DFT results

formula, space group, case, theory, remark, result
trigonal Ta2CuS4, #156, "bromine-on-sulfur substitution (Br_S) (site 4 of 4), 1 in 16", r2SCAN+D3(BJ), -, "near-Fermi-level density of states (DOS, window half-width ≈ 0.4 eV) 0.294 states/eV per atom"
cubic MgScPdNi, #216, "neutral vacant magnesium site (Vac_Mg), 32-atom cell", PBEsol, -, "near-Fermi-level density of states (DOS, window half-width ≈ 0.4 eV) 0.615 states/eV per atom"
tetragonal Hf2Zr2PtAu3, #107, -, PBEsol, -, bulk modulus K 154 GPa
orthorhombic ZrPdSn, #62, -, r²SCAN, doubtful: it includes the strain energy of another functional's geometry, formation energy per atom -0.7 eV per atom
rhombohedral Ta3Nb4Co6, #166, "(10-11)-oriented surface, 8.4 Å film", HISS, -, "near-Fermi-level density of states (DOS, window half-width ≈ 0.2 eV) 0.702 states/eV per atom"
spinel cadmium indium oxide, #227, "neutral titanium at an interstitial site (Ti_i), 28-atom cell", PBEsol, doubtful: a label or description may not fit the structure that was computed, calculated largest energy gap near the Fermi level 0.445 eV
trigonal dipalladium silicide, #157, "aluminum-on-palladium substitution (Al_Pd) (4-fold site), 1 in 18", GAM, doubtful: it includes the strain energy of another functional's geometry, substitutional energy 1.4 eV
cubic Ba2IrO6, #225, -, PBEsol, -, formation energy per atom -1.7 eV per atom